Crystal; Space group; System; Functional; Remark; Surface energy [J/m2]
LaFe2AlO6(100); No. 44; 11.1 Å thick film; r²SCAN; -; 1.13
Sc6Ru5Ge(001); No. 71; 6.7 Å thick film; SevenNet-0 (machine-learned potential); -; 1.68
LuCuAs2; P4/nmm; (100) surface, 9.5 Å film; MACE-MPA-0 (machine-learned potential); -; 0.99
MgLa3Al2; P4/mmm; (110) surface, 10.6 Å film; mBEEF; doubtful: it includes the strain energy of another functional's geometry; 0.80
WMnFeAl; F-43m; (110) surface, 4.1 Å film; GGA-PBEsol; -; 2.90
ordered LiMg0.5Zn0.5N(11-20); No. 160; 3.5 Å thick film; HSE; -; 1.07
V3CoNi2Si3(11-20); No. 156; 5.6 Å thick film; r2SCAN+rVV10; -; 1.91
Ni5In3Sn2(110); No. 63; 7.9 Å thick film; HISS; doubtful: it includes the strain energy of another functional's geometry; 1.50
Sr2PdAg(110); No. 225; 5.3 Å thick film; rev-vdW-DF2; doubtful: it includes the strain energy of another functional's geometry; 0.59
VCrFe2(110); No. 216; 4.0 Å thick film; MACE-MPA-0 (machine-learned potential); -; 2.49
LaInOSe2; P4/nmm; (100) surface, 6.1 Å film; PET-MAD-S 1.6 (machine-learned potential); -; 0.69
BaMgAu2Zn; I-4m2; (100) surface, 6.5 Å film; HISS; doubtful: it includes the strain energy of another functional's geometry; 0.72
LaAuS2(010); No. 12; 6.9 Å thick film; r²SCAN; -; 0.57
Hf2Rh2Au; P4/mbm; (100) surface, 11.0 Å film; GGA-PBEsol; -; 1.96
Rh3Ga(100); No. 59; 4.4 Å thick film; rev-vdW-DF2; doubtful: it includes the strain energy of another functional's geometry; 1.83
RhPdZnGa; P4mm; (110) surface, 8.6 Å film; r²SCAN; -; 1.38
Fe3Si4(001); No. 12; 4.4 Å thick film; r²SCAN; doubtful: it includes the strain energy of another functional's geometry; 1.69
Co2Pt2NiAl; P4mm; (110) surface, 5.7 Å film; r²SCAN; -; 2.00
SrSbS2I(110); No. 11; 4.2 Å thick film; r²SCAN; -; 0.16
Pb3Sn2SeTe4(100); No. 44; 8.9 Å thick film; TM; doubtful: it includes the strain energy of another functional's geometry; 0.34
Zr4Al; I4/m; (001) surface, 6.4 Å film; r²SCAN; -; 1.60
ordered CdS0.2Te0.8(11-20); No. 160; 4.5 Å thick film; r²SCAN; -; 0.22
Au5Zn2(100); No. 15; 12.7 Å thick film; GGA-PBEsol; -; 1.36
Sc4Rh2Ga(0001); No. 166; 14.5 Å thick film; LDA; doubtful: it includes the strain energy of another functional's geometry; 1.23